DFT results

Q: What does PBEsol on HSE06 geometries give for the vacancy-Mg pair (VB–MgB) in BN (boron nitride) (space group F-43m) (charge -1, spin 1/2, about C1 symmetry, nucleus: B with 4 N at 1.53 to 1.58 Å, 1.53 Å from the atom with the most spin) (remark: the ground state is unsure)?
A: The isotropic ¹¹B hyperfine coupling a is -10.1 MHz, the axial ¹¹B hyperfine coupling b (A∥ = a + 2b) is 2.30 MHz, the quadrupole coupling eQVzz/h of ¹¹B is -0.48 MHz and the net spin on the atom (in its Voronoi cell) is 0.003 electrons.